Simulation summary

HfMnAu$_4$ (C2/m), [010], [100] shear strain component = +1.5% / DFT-HSE06 / density of states within about 0.2 eV of the Fermi energy 0.272 states/eV per atom / spin polarization around the Fermi energy 15.17 % / maximum local spin moment 4.542 μ_B / E$_{strain}$ 0.961 meV atom⁻¹ / τ 1.138 GPa
Co$_2$ZrGe$_2$ (I4/mmm), +0.8% biaxial strain parallel to (110) / DFT-PBEsol / density of states within about 0.2 eV of the Fermi energy 0.622 states/eV per atom / E$_{strain}$ 1.997 meV atom⁻¹ / direction-averaged in-plane stress σ$_{ip}$ (positive for tension) 2.778 GPa
TiVCo$_2$Sb$_2$ (P-4m2) / MS0 / density of states within about 0.2 eV of the Fermi energy 0.203 states/eV per atom / spin polarization around the Fermi energy 95.89 % / maximum local spin moment 1.407 μ_B
SiGe (P6$_3$/mmc) / DFT (LDA) / density of states within about 0.2 eV of the Fermi energy 0.339 states/eV per atom / Fermi-surface average of v$_F$ 11.74 10⁵ m/s / ΔE relative to the ZB phase 277.9 meV atom⁻¹